Computed values

| Crystal | Symmetry | Method | Result |
|---|---|---|---|
| Zr₂FeCu | No. 123 | r2SCAN meta-GGA | E_f -0.09 eV per atom |
| In₂TeCl | No. 59 | r²SCAN+rVV10 | ρλ along the worst axis 115 ×10⁻¹⁶ Ω m² |
| TlCuPdCl₆ | No. 5 | r²SCAN+rVV10 | E_above_hull 81 meV/atom; cohesive energy of the solid 2.89 eV per atom; crystallographic density Dx 4.16 g/cm^3; SOC-corrected formation energy -0.778 eV per atom |
| KBiP2Se6 | P21 | r²SCAN+rVV10 | selenium 4p occupation number per atom 4.5; centre of gravity of the occupied Se 4p states with respect to the top of the valence band -2.01 eV |